{"compound": "La2O3 (bulk)", "space_group": "P-3m1", "system": "etch reaction 1/2 La2O3(s) + 3 HCl(g) + PMe3(g) → LaCl3(PMe3)(g) + 1.5 H2O(g)", "method": "r2SCAN+rVV10", "overall reaction energy per atom removed [eV]": -0.76}
{"compound": "gas-phase insertion Si(CH3)3(N(CH3)2) + GeH2 → CH3GeH2Si(CH3)2N(CH3)CH3", "method": "r2SCAN-D4//ωB97X-D3(BJ)", "ΔH_r(T = 298 K) [kJ mol⁻¹]": -167.7}
{"compound": "amorphous Hf2Si2O5N2", "system": "one H2O molecule, at one cell's bottleneck, centred 1.18 Å from the nearest atom of the undisturbed glass, closest contact H to O 1.79 Å", "method": "rev-vdW-DF2 on r2SCAN+rVV10 geometries", "remark": "not checked against measurements; a learned potential made the glass; bonds of the glass change; for the intact gas, which may also react with the glass; the gas reacts beyond the saddle", "percolation barrier for permeation through the glass, measured from the free gas [eV]": 2.19, "energy barrier for diffusion along the easiest path through the glass (highest point minus lowest-energy site) [eV]": 2.87}
{"compound": "zinc-blende InP", "space_group": "F-43m", "system": "P–S complex (P_{In}–S_{P}), charge +1, C3v symmetry", "method": "PBEsol at r2SCAN's lattice", "remark": "further local modes may be missing", "average P–P bond length over 3 bonds to the defect P in a 64-site supercell with one k-point [Å]": 2.280, "mean S–In distance over 3 neighbors of the defect S atom in a 64-site cell with one k-point [Å]": 2.527}
{"compound": "surface reaction CH3OH_ads → CH2OH_ads + H_ads on Mo(110) with 10.7 × 10¹⁴ cm⁻² of preadsorbed O", "system": "1.12 nm² cell", "method": "rev-vdW-DF2", "remark": "this method missed its lab check on clean surfaces' barriers; the layer has a lower arrangement that the search missed; any barrier to entering the layer is left out", "transition-state energy referenced to the vapour-phase reactant [eV]": 0.13}
{"compound": "wurtzite Al0.67Sc0.33N(0001) capacitor with Ru(0001) electrodes under short-circuit boundary conditions", "system": "8 cation planes thick, ordered alloy with zigzag chains of the rarer cation, hcp Ru strained to fit the film, abrupt single-domain model, with 1 N added for each outermost cation at its top interface, polarized toward the top interface", "method": "r2SCAN+rVV10", "remark": "not checked against measurements", "change in conduction band offset at the top electrode relative to the stoichiometric interface [eV]": 0.23}
{"compound": "tin-doped BAs (F-43m) with a dopant concentration of 5.7×10²⁰ atoms/cm³ (1.56% of the boron replaced)", "system": "periodic array of neutral dopants, at the undoped r2SCAN lattice, no spin-orbit coupling", "method": "r2SCAN", "remark": "not checked against measurements", "v_doped/v_undoped (band velocity at the Fermi surface, supercell folding corrected)": 0.98, "Fermi-surface spectral weight of the unfolded band [%]": 81, "fraction of the band's weight on tin at the Fermi surface [%]": 5.0, "projection of the pristine host band onto the atom the dopant replaces, at the Fermi surface [%]": 0.7}
{"compound": "HCOOH* decomposition to CHOH* and O* on the (111) face of rhodium carrying 1.3 acetylacetonate groups per square nanometer", "system": "1.57 nm² cell, acac: acetylacetonate", "method": "optB88-vdW//rev-vdW-DF2", "remark": "the same calculation in rev-vdW-DF2 missed its lab check on clean surfaces' barriers; the barrier may be too high, as the path starts above the reactants' lowest state", "forward activation barrier from the adsorbed reactant [eV]": 1.05, "reverse activation barrier from the separately adsorbed products [eV]": 0.96}
{"compound": "aqueous-phase oxidation of the germanium–silicon bond in Ge(SiH3)3-SiH3 (a model cluster for SiGe) using H2O2 as the oxidant along with HF", "system": "3 further explicit waters, etchant at 1 mol/L, its parts already together, multistep oxidation", "method": "LC-ωPBE-D3(BJ)/SMD//B3LYP-D4", "remark": "this method missed its lab check; in ωB97M-V/SMD it lies below a neighboring minimum, so is no barrier from that side", "Gibbs free energy of the first transition state (Si-O bond formation and 2 H transfers) relative to the separated reactants at 25 °C [kJ mol⁻¹]": 99.5}
{"compound": "amorphous InGaZnO_x (In/Ga/Zn molar ratio 2/3/1)", "system": "O atom (bonded to 3 In and 1 Zn; 2.75 Å from the defect) at an O vacancy holding one H (charge -1; as H on metal; the missing O was bonded to 1 In, 1 Ga and 2 Zn; nearest metals Zn at 1.8 Å, Zn at 1.9 Å, Ga at 2.1 Å, In at 2.4 Å and In at 3.4 Å)", "method": "HSE06 on r2SCAN geometries", "remark": "such values missed their lab check; a learned potential made the glass; metals trap two of the electrons, and in HSE06 such forms are almost never as stable as charge +1", "¹⁷O quadrupole coupling C_Q (eQV_zz/h) [MHz]": -1.28}
{"compound": "extra O atom at an interstitial site near the amorphous HfO2/amorphous InGaZnO4 interface", "system": "3.2 Å into the amorphous HfO2 from interface 2, bonded to 1 Hf + 1 O at charge +2, bonded to 1 Ga + 2 In + 1 Zn at charge -2", "method": "HSE06", "remark": "one site in one model; a metastable level; the glass itself may hold the carrier; the defect moves or rebonds away from this site; not converged with the cell's size; its depth differs with its charge; this method missed its lab check; includes rebonding", "configuration-coordinate difference ΔQ between the -1 and -2 charge states [amu^½ Å]": 28.1}
{"compound": "gaseous Cu(P(CH2)(CH3)2)Cp", "method": "ωB97M-V//ωB97X-D3(BJ)", "ground-state multiplicity": 2}